First-principles data

1. (010)-oriented PtNiGe2 surface [No. 26], 6.1-Å-thick slab: PET-OMat-S (machine-learned potential) surface energy 1.44 J/m²
2. HfSeS [No. 164], Sn substitutional on Hf (next to 6 Se), substituted fraction x = 1/12: MACE-MPA-0+D3(BJ) (machine-learned potential) substitution energy 3.56 eV
3. inverse perovskite strontium lithium hydride, neutral vacant H site, 40 atoms per supercell: optB88-vdW net spin moment of the cell 0.999 μB, largest spin moment on one atom 0.040 μB
4. Sn2GeSe6 [P-31m]: PBE+D3(BJ) (remark: without LO-TO splitting) highest zone-center phonon frequency 256 cm⁻¹
5. Y2CeH9 [No. 164], neutral vacant Y site, 36-atom supercell, elemental reference states: PBEsol formation energy 3.34 eV
6. Ga6Se3Te2S, sheet: MACE-MPA-0+D3(BJ) (machine-learned potential) highest zone-centre vibration of the computed cell 288.9 cm⁻¹
7. ordered PtGe0.25Si0.75 [No. 26], neutral Si-on-Ge antisite defect, 32-atom supercell, elemental reference states: PBE formation energy -0.45 eV
8. Hg2Mg4Se3Te3 [No. 156], neutral Mg-on-Hg antisite defect (next to 4 Te), 48-atom supercell, elemental reference states: SevenNet-0+D3(BJ) (machine-learned potential) formation energy -1.46 eV
9. Mo3Fe3Al2C2 [No. 115], Cr substitutional on Mo (site 2 of 2), 16.7% Cr substitution: r2SCAN density of states within about 0.4 eV of the Fermi level 0.713 states/eV per atom, spin polarisation near the Fermi level -22.98 %, net spin moment of the cell 14.09 μB, largest spin moment on one atom 2.351 μB
10. GeSb2SeTe3 [No. 160]: LDA elastic constant C33 51.07 GPa, elastic constant C44 34.39 GPa, Poisson's ratio (Hill average) 0.237
11. TiNb2MoN4 [No. 187]: PBE density of states within about 0.2 eV of the Fermi level 0.511 states/eV per atom
12. NiMoP2 [No. 194]: PBE density of states within about 0.4 eV of the Fermi level 0.345 states/eV per atom